rhombohedral Na2TiTeO6 (#146) was studied in r2SCAN, where its density equals 4.26 g/cm³, its energy above competing phases equals -41 meV/atom and its cohesive energy equals 4.74 eV/atom.
Within r2SCAN, orthorhombic ScZr2N2 (#71) is found to have a density of 5.84 g/cm³, an energy above competing phases of 106 meV/atom, a cohesive energy of 6.59 eV/atom and a states at Fermi level of 0.57 per eV per atom.
Ga8O5(BO4)(BO3)3 (Cm) was studied in r2SCAN, where its density equals 4.35 g/cm³, its energy above competing phases equals 31 meV/atom and its cohesive energy equals 5.51 eV/atom.
Within r2SCAN+rVV10, tetragonal Ta2S (#129) is found to have a density of 12.90 g/cm³, an energy above competing phases of 50 meV/atom, a cohesive energy of 7.28 eV/atom and a states at Fermi level of 0.61 per eV per atom.
trigonal Ca(OH)2 (#164) was studied in r2SCAN+rVV10, where its density equals 2.34 g/cm³, its energy above competing phases equals -40 meV/atom and its cohesive energy equals 4.57 eV/atom. Experiment gives Ca(OH)2 (P-3m1) a density of 2.24 g/cm³ (293 K) and a cohesive energy of 2097.9 kJ/mol (298.15 K, enthalpy of atomisation at 298 K).
orthorhombic BaMg2O3 (#71) was studied in r2SCAN, where its density equals 4.90 g/cm³, its energy above competing phases equals 46 meV/atom and its cohesive energy equals 5.19 eV/atom.
Within r2SCAN0, monoclinic Cs24LaPr7O24 (#8) is found to have a density of 4.91 g/cm³ and an energy above competing phases of 68 meV/atom.
Within r2SCAN, orthorhombic Ba24Sr11YbO36 (#25) is found to have a density of 5.85 g/cm³, an energy above competing phases of 24 meV/atom, a cohesive energy of 5.21 eV/atom and a states at Fermi level of 0.13 per eV per atom.
Within r2SCAN, benitoite-type BaSi4O9 is found to have a density of 3.80 g/cm³, an energy above competing phases of 10 meV/atom and a cohesive energy of 6.38 eV/atom.
chalcopyrite ZnSnAs2 (non-spin-polarized) was studied in r2SCAN, where its density equals 5.48 g/cm³ and its cohesive energy equals 2.86 eV/atom. Experiment gives ZnSnAs2 (I-42d) a density of 5.53 g/cm³ (298 K, pycnometry).
Within r2SCAN, trigonal LiGdCu2Sb2 (#156) is found to have a density of 7.38 g/cm³, an energy above competing phases of -3 meV/atom and a cohesive energy of 3.72 eV/atom.
Within r2SCAN, Ti3Cd3O (Fd-3m) is found to have a density of 7.29 g/cm³, an energy above competing phases of 187 meV/atom, a cohesive energy of 3.56 eV/atom and a states at Fermi level of 0.68 per eV per atom.
Within r2SCAN, cubic Fe13Si3 (#221) is found to have a density of 7.42 g/cm³, an energy above competing phases of 17 meV/atom, a cohesive energy of 4.82 eV/atom and a states at Fermi level of 0.71 per eV per atom.
orthorhombic Sr3Sn5 (#63) was studied in r2SCAN, where its density equals 5.60 g/cm³, its energy above competing phases equals 22 meV/atom, its cohesive energy equals 3.34 eV/atom and its states at Fermi level equals 0.40 per eV per atom.
Ba2Ta2O7 (Imma) was studied in r2SCAN, where its density equals 7.62 g/cm³, its energy above competing phases equals 52 meV/atom and its cohesive energy equals 6.88 eV/atom.
CuCdAlTe3 (Cm) was studied in r2SCAN, where its density equals 5.44 g/cm³, its energy above competing phases equals 17 meV/atom and its cohesive energy equals 3.02 eV/atom.